Q: What does DFT (r2SCAN) give for an added rhodium atom in amorphous SiOₓ at x = 1.5 (charge +2, mean over cells' lowest sites) (remark: this method missed its lab check; the glass is a bond-switching model; charge or spin leaves the guest in some cells)?
A: The distance from Rh to its nearest atom is 2.20 Å.

Task: estimate the DFT (r2SCAN) result for an isolated Rh atom dissolved in compacted a-SiO2 (charge -1, mean over cells' lowest sites) (remark: this method missed its lab check; the glass is a bond-switching model).
Answer: distance from Rh to its nearest atom 1.98 Å